rhombohedral Hf2CAs (space group R3m) by DFT (r2SCAN) → bare intraband plasma frequency ħω_p 4.11 eV, minimum Drude plasma frequency over polarization directions 3.10 eV, lowest-energy plasmon 20.15 eV, percentage of solar radiation absorbed by an opaque slab 56 %, luminous transmittance T_lum for a 10 nm thin film 32 %, hyperbolic bandwidth 0.47 eV
tetragonal Sc2Rh4Ir2C (space group I4/mmm) by DFT (r2SCAN) → reflectivity (450 nm) 53 %, reflectivity (550 nm) 55 %, reflectivity (633 nm) 53 %, reflectivity (650 nm) 53 %
monoclinic AlTeI (space group C2/m) by r²SCAN+rVV10 → electron effective mass along the b axis 0.14 mₑ, electron effective mass along c 0.85 mₑ
orthorhombic RbPSe2S (space group Immm) by r²SCAN+rVV10 → NN P–Se separation 2.13 Å, NN P–S separation 2.15 Å, NN Rb–Se separation 3.61 Å
tetragonal ScTiAu4Al2 (space group P4/mmm) by DFT (r2SCAN) → Sc 3d PDOS per atom integrated over occupied states 2.0, Sc 3d-band center vs. EF (occupied states) -2.81 eV, Ti 3d PDOS per atom integrated over occupied states 2.9, Ti 3d-band center vs. EF (occupied states) -2.26 eV, Au 5d PDOS per atom integrated over occupied states 9.6, Au 5d-band center vs. EF (occupied states) -5.51 eV
cubic Ra2CmTaO6 (space group Fm-3m) by r²SCAN shifted to the HSE06 gap → photon energy hν at the 10 per micron onset of direct absorption 4.86 eV, direct contribution to the absorption coefficient at 589 nm 0.00 per μm, ideal solar cell efficiency for a 0.5 μm thick absorber with direct absorption only 0.0 %
hexagonal PaCuGe (space group P-6m2) by DFT (r2SCAN) → plasma frequency ωp 0.83 eV, Fermi-surface rms average of vF 1.40 ×10⁵ m/s, λ × ρ0 106 ×10⁻¹⁶ Ω m², ωp,min 0.78 eV, plasma frequency along the direction where it is highest 0.85 eV, electrical resistivity times electron mean free path (ρ·λ) for transport along the best axis 105 ×10⁻¹⁶ Ω m²
LaGaSn2 (space group P4/mmm) by DFT (r2SCAN) → theoretical band gap 0.00 eV
Tl2Ag2Se3S (space group C2) by r²SCAN+rVV10 → NN Ag–S separation 2.48 Å, NN Tl–S separation 2.59 Å, NN Ag–Se separation 2.60 Å
Pt2AuIn (space group I4/mmm) by DFT (r2SCAN) → ΔEf -0.35 eV per atom
Y2Au3Zn6 (space group P-62m) by DFT (r2SCAN) → elastic constant C11 82.9 GPa, elastic constant C12 72.1 GPa, elastic constant C13 94.9 GPa, elastic constant C33 102 GPa, elastic constant C44 33.5 GPa
orthorhombic Y5ScIn6 (space group Immm) by DFT (r2SCAN) → hyperbolic bandwidth 0.00 eV, mean imaginary part of the interband dielectric function from 800 to 2500 nm 32
CsTiI2Cl (space group Cmcm) by r²SCAN+U+rVV10 shifted to the HSE06 gap → static refractive index n(0) 1.92, high-frequency dielectric constant ε∞ 3.70, RI at 589 nm 1.98, static electronic birefringence 0.057, birefringence (λ = 589 nm) 0.072, photon energy hν at the 1 per micron onset of direct absorption 3.60 eV
Na4Cd3Se5 (space group Pnma) by r²SCAN + spin-orbit coupling → spin-splitting energy ΔE (VB) 0.00 meV, coefficient α of the SOC-induced valence-band spin splitting 0.00 eV Å, conduction-electron spin splitting 0.00 meV, linear spin-splitting coefficient of the conduction band 0.00 eV Å
cubic ScCo2Sn (space group Fm-3m), Sn-119 Mossbauer data by DFT (r2SCAN) → chemical isomer shift of tin relative to SnO2 or CaSnO3 1.26 mm/s, quadrupole splitting ΔEQ of Sn 0.10 mm/s, Vzz(Sn) -1.21 ×10²¹ V/m², EFG asymmetry (Sn) 0.00
tetragonal ThPaSbN2 (space group I4mm) by DFT (r2SCAN) → CBM effective mass 0.74 mₑ